monoclinic Ca₆SeTeS₄ (space group C2, #5)
functional: PBEsol
E_f: -2.1 eV atom⁻¹

hexagonal ordered Hf₀.₅Zr₀.₅B₂ (space group P6/mmm, #191), superlattice with 2/2 periodicity
functional: TM
density of states within about 0.4 eV of the Fermi energy: 0.096 states/eV per atom

hexagonal ordered AlAs₀.₅P₀.₅ (space group P6̄m2, #187), superlattice with 3/3 periodicity
functional: PBEsol
E_f: -0.3 eV atom⁻¹

trigonal Ca₂MgBeSb₂H₂ (space group P3m1, #156), superlattice with 2/2 periodicity
functional: PBEsol
E_f: -0.5 eV atom⁻¹

orthorhombic NiPtAl₄ (space group Pmmn, #59), superlattice with 2/2 periodicity
functional: HSEsol
computed E_g: 0.0 eV

tetragonal ordered Al₀.₅Ga₀.₅Te (space group P4/mmm, #123), superlattice with 3/3 periodicity
functional: HSE06
computed E_g: 0.0 eV

In2N (space group P63mc)
functional: PBEsol
E_f: 0.2 eV atom⁻¹

orthorhombic YNiPtB₂C (space group Cmme, #67), superlattice with 1/1 periodicity
functional: HSE06
E_f: -0.6 eV atom⁻¹

ScTi3P2 (space group I4mm)
functional: LDA
remark: doubtful: it includes the strain energy of another functional's geometry
E_f: -1.2 eV atom⁻¹

orthorhombic VZnAlGa (space group Pmm2, #25), superlattice with 4/4 periodicity
functional: PBEsol
V/N: 14 Å³/atom

B2 TaW
functional: r²SCAN
reflectance R at λ = 589 nm: 47.54 %
real refractive index (193 nm): 1.823

tetragonal Ta₂VMn (space group P4/mmm, #123)
functional: SevenNet-0 (machine-learned potential)
bulk modulus K: 218 GPa

Sc2NiRuGa2 (space group Pmma), 1 + 1 superlattice
functional: HSE06
E_f: -0.7 eV atom⁻¹

monoclinic Ti₂AlInN (space group P2/m, #10), superlattice with 1/1 periodicity
functional: PET-OMat-S (machine-learned potential)
V/N: 16 Å³/atom

HfZrO4 (space group P21), 4 + 4 superlattice
functional: HSE06
mass density: 8.234 g/cm^3
mean distance to the closest neighbouring atom: 2.070 Å
a-axis lattice constant: 5.182 Å
b-axis length: 3.760 Å
cell length c: 13.81 Å
β (conventional cell): 90.00 deg

orthorhombic BaCaAg (space group Cmcm, #63)
functional: r²SCAN
mass density: 4.255 g/cm^3
mean distance to the closest neighbouring atom: 3.244 Å
a-axis lattice constant: 3.976 Å
b-axis length: 18.55 Å
cell length c: 6.037 Å
mean interatomic distance between barium and its 14 nearest neighbouring atoms: 3.885 Å